Computed values

rev-vdW-DF2//r2SCAN+rVV10 predicts that the reaction BCl3(g) + H* → BCl2* + HCl(g) (exchange with a surface group; the two bonds swap partners) at a surface Si atom at a step's edge on H-covered Si(001)-2×1 with unrebonded SB steps (4.73 nm² cell) (remark: not checked against measurements) has an adsorption energy before reaction (negative if bound) of -0.30 eV, an overall reaction energy, from separated reactants to separated products of 0.56 eV, a reaction energy excluding product desorption (separated reactants to adsorbed products) of 0.38 eV and an E_des of the gaseous product of 0.18 eV. r2SCAN+rVV10 predicts that t-phase Hf₀.₅Zr₀.₅O₂ (space group P42/nmc) with 18.8 cation% Ge (fully relaxed, single Hf₁₃Zr₁₃Ge₆O₆₄ SQS) (remark: the tetragonal cell is distorted, and is tetragonal only on average) has a mean Born charge of germanium of 4.18 e, a mean Born charge of hafnium of 5.20 e, a mean Born charge of zirconium of 5.30 e and a mean Born charge of oxygen of -2.52 e.